HISS run on interstitial C near the interface of SiO2 on 4H-SiC(11-20), 2.2 Å into the amorphous SiO2 from interface 1, bonded to 1 O + 1 Si at charge +2, bonded to 1 O + 2 Si at charge -2 (remark: one site in one model; includes a wider rearrangement of the stack; the defect moves or rebonds away from this site; the same calculation in HSE06 missed its lab check) finished: effective correlation energy U (charge +1) = 0.53 eV
r2SCAN meta-GGA run on an O vacancy near the interface of SiO2 on the polar faces of GaN, 4.1 Å into the amorphous SiO2 from interface 2, the N face, (000-1), of GaN against SiO2, at a site bonded to 2 Si (remark: one site in one model; the same calculation in HSE06 missed its lab check) finished: effective correlation energy U (charge +1) = -0.05 eV